Computed values

Ga3In2N5 (R3m)
functional: PET-MAD-S 1.6 (machine-learned potential)
bulk elastic modulus: 163 GPa

NbPt14Ti (P-1)
functional: HSE12s
density of states within about 0.4 eV of the Fermi energy: 0.589 states/eV per atom